DFT results

Within PBE+D3(BJ), a sheet of Sn2SeS3 in P-3m1 (3 layers) is found to have an ionization energy of 6.41 eV.
Within rev-vdW-DF2, a two-dimensional crystal of MoWTe4 in C2/m, no. 12 (2-layer stack) is found to have an ionization energy of 4.97 eV.
Within HSE06, a thin (11-20)-oriented layer of ZnSe (approximately 8 Å thick, with Te on the outermost Se sites) is found to have an ionization energy of 6.17 eV.
Within r²SCAN, a (010)-oriented GaAl4As5 surface in Cm, no. 8 (thickness t = 6.0 Å) is found to have an ionization energy of 5.58 eV.
Within r2SCAN+rVV10, a (11-20)-oriented InGa2AlSb4 surface in R3m, no. 160 (thickness t = 6.6 Å) is found to have an ionization energy of 4.93 eV.
A sheet of PtPBr in P3m1 (5 layers) was studied in LDA (remark: doubtful), where its ionization energy equals 5.10 eV.
The (100) surface of Ga2Al3Sb5 in C2 (19.4 Å film) was studied in PBEsol, where its ionization energy equals 4.62 eV.
a (100)-oriented MgZnO2 surface in Pmn21, no. 31 (thickness t = 5.0 Å) was studied in PBE, where its ionization energy equals 5.67 eV.
Within r2SCAN+rVV10, a two-dimensional crystal of Sn3S2Se4 in R3, no. 146 (2-layer stack) (remark: doubtful) is found to have an ionization energy of 6.59 eV.
Within HSE06@PBE, a two-dimensional crystal of Bi2S3 is found to have an ionization energy of 6.38 eV.
Within PBEsol, the (110) surface of zircon-type LuPO4 in I41/amd (4.8 Å film) is found to have an ionization energy of 7.54 eV.
a (010)-oriented cotunnite-type CaF2 surface (thickness t = 7.3 Å) was studied in PBEsol, where its ionization energy equals 7.84 eV. When CaF2 (Fm-3m) is measured, the ionisation energy is 11.96 eV (printed as work function, counted from valence band top).
A two-dimensional crystal of 2H-WSSe (2-layer stack) was studied in r²SCAN (remark: doubtful), where its ionization energy equals 5.86 eV.
a (11-20)-oriented YAlO3 surface in R-3c, no. 167 (thickness t = 7.9 Å) was studied in optB88-vdW, where its ionization energy equals 6.62 eV.
a (001)-oriented rock-salt RbCl surface in Fm-3m, no. 225 (thickness t = 9.8 Å) was studied in vdW-DF-cx, where its ionization energy equals 5.81 eV.
Within r²SCAN, a (11-20)-oriented MgCdS2 surface in R-3m, no. 166 (thickness t = 11.4 Å) is found to have an ionization energy of 5.35 eV.